Calculated properties

crystal	system	theory	remark	result
amorphous phase of In-Ga-Zn-O with 3:2:1 cation stoichiometry	O atom (bonded to 3 In and 1 Ga; 2.59 Å from the defect) at interstitial H (charge -1; as a hydroxyl; nearest metals In at 2.6 Å, Ga at 2.6 Å, In at 2.6 Å, In at 2.6 Å and Ga at 2.9 Å)	HSE06 on r2SCAN geometries	such values missed their lab check; a learned potential made the glass; it may ionize in a larger cell; metals trap two of the electrons, and in HSE06 such forms are almost never as stable as charge +1	¹⁷O quadrupolar coupling constant C_Q -2.96 MHz
a free-standing (100) film of 6 cation layers cut from polar orthorhombic (Pca21) ZrO2	polar axis c, 1×2 cell, bare, doped with 1 La for Zr and 1 F for O per 51 Å² cell, dopants in the outermost cation layer	one-shot HSE06 on r2SCAN+rVV10 orbitals and geometries	not checked against measurements; the doped film is only metastable; the k-mesh can miss a band edge	ionization energy of the surface near the dopants 7.56 eV; ionization energy (IE) on the side opposite the dopants 8.34 eV; electron affinity of the surface near the dopants 2.34 eV; electron affinity of the far surface 3.12 eV; calculated electronic band gap (counting any surface states) 5.22 eV
Zr(cyclo[C(CH3)CHCCHCH]) adsorbed on Al-terminated D023-ZrAl3(110)	-	rev-vdW-DF2	-	d_min(Zr–Al), adsorbate Zr to surface Al 2.75 Å; shortest bond between an Zr atom of the adsorbate and an Zr atom of the surface 3.79 Å; d_min(C–Al), adsorbate C to surface Al 2.00 Å; largest Zr-C bond length inside the adsorbate 2.54 Å; maximum C–C bond distance in the adsorbate 1.50 Å
defect complex of N_O and H near the interface of amorphous Al2O3 on amorphous In3GaZn2O8	0.1 Å into the amorphous In3GaZn2O8 from interface 1	DFT-HSE06	one site in one model; the passivant doesn't stay bonded at the defect; includes a wider rearrangement of the stack; an unsure charge correction; its depth differs with its charge; this method missed its lab check	defect level (+6/+5) above EV of a-In3GaZn2O8 1.06 eV